Calculated properties

## SrB2PbO6 (R-3, #148)
DD-RSH-CAM results
calculated E_gap (HOMO-LUMO): 5.342 eV

## MnGa5 (I4/mcm, #140), Ge(Ga) (9-fold site), 1 in 20
MACE-MPA-0 (machine-learned potential) results
substitution energy E_sub: 0.2 eV

## CsCl-type CaPd (Pm-3m, #221)
r2SCAN+D3(BJ)-ATM results
remark: doubtful
average vF: 7.049 10⁵ m/s

## TiCo4Ge6, (100) film, about 9 Å thick (on the ordered crystal's own axes), with Pd for the outermost Co
r2SCAN results
electronic DOS in a window of about ±0.2 eV centered on the Fermi energy: 0.589 states/eV per atom

## SrYGa4 (I-4m2, #119), La(Sr), 1 in 5
r2SCAN results
electronic DOS in a window of about ±0.4 eV centered on the Fermi energy: 0.509 states/eV per atom

## WPt3Ni (C2/c, #15), (010) surface plane, 13.7 Å film
PBEsol results
work function: 5.3 eV

## TlCrO2Cl2 (Pmm2, #25), Co(Cr), 1 in 4
r2SCAN+rVV10 results
net spin magnetic moment per cell: 11 μ_B
highest spin moment of any atom: 2.510 μ_B

## NbFeIrAl (F-43m, #216)
r2SCAN results
electronic DOS in a window of about ±0.4 eV centered on the Fermi energy: 0.491 states/eV per atom
spin polarization around the Fermi energy: 49.68 %
highest spin moment of any atom: 1.392 μ_B